Task: estimate the r2SCAN meta-GGA result for CrSi4P4 (#1).
Answer: elastic tensor component C44 73.3 GPa, elastic tensor component C55 96.0 GPa, elastic tensor component C66 86.2 GPa, elastic tensor component C14 -6.8 GPa, elastic tensor component C15 7.7 GPa and elastic tensor component C16 10.0 GPa